First-principles data

r2SCAN meta-GGA gives a hydrogen–vacancy defect pair (H_i–Vac_O) in Cu2 O1 (space group No. 224) (charge state +1) (remark: the H fills the vacancy) an average net Bader charge of 4 copper atoms at a distance of 1.6 Å from the defect centre of 0.42 e, a Bader charge on a single Cu atom at 3.4 Å from the defect centre of 0.57 e, an average net Bader charge of 10 copper atoms at a distance of 3.5 Å from the defect centre of 0.57 e and a Bader charge on a single O atom at 3.6 Å from the defect centre of -1.09 e.
DFT-LDA gives HfO2:La (Pca2₁, 6.25% cation-site substitution, 1.56% of O sites vacant for charge balance) (epitaxially strained to the (001) plane of the polar phase at -2% biaxial strain, in its own lowest-energy orientation, single Hf30La2O63 SQS) (remark: not checked against measurements) a shortest edge length of the pseudo-cubic unit cell of 4.903 Å, a length of the middle pseudocubic axis of 5.107 Å and a max(apc, bpc, cpc) of 5.232 Å.
r2SCAN ΔSCF on r2SCAN+rVV10 geometries gives a C atom (bonded to 3 F and C) of intact adsorbed CF3COOH on hydroxylated m-ZrO2(-111) at a bridging OH coverage of 4.5 nm⁻² (coverage 0.75 × 10¹⁴ cm⁻²) (remark: its lab check passed, but had no case like this; at best metastable, as a reacted form is lower; a bond of the surface opens) a binding energy Eb of the carbon 1s level with respect to the vacuum level of the surface without adsorbates (calibrated to one measured line) of 296.78 eV.
r2SCAN on r2SCAN+rVV10 geometries predicts that the reaction Ge-Ge + H2O → Ge-OH + H-Ge of one molecule with one Ge-Ge bond in vitreous GeSe (minimum encountered when sampling such bonds) (remark: barely checked against measurements; a learned potential made the glass; probably about 0.2 eV too low, to judge by coupled cluster on molecules) has an energy of the activated complex relative to the free gas and the bare glass of 0.61 eV.